Simulation summary

## Al2ZnSiN4 (No. 121)
DFT (PBEsol) results
elastic stiffness c33: 292.1 GPa
elastic stiffness c44: 175.0 GPa
VRH Poisson's ratio: 0.257
polycrystalline longitudinal elastic wave velocity vl: 9.475 km/s
transverse elastic wave velocity in the polycrystal: 5.421 km/s
elastic Debye temperature θD: 822.8 K